First-principles data

tetragonal Tl₂PbTa₂O₇ [I4/mmm, No. 139] by DFT (r2SCAN) -> E_g (r2SCAN, no SOC) 2.31 eV
BiSc3S6 [P21/m] by DFT (r2SCAN) -> compression modulus 74 GPa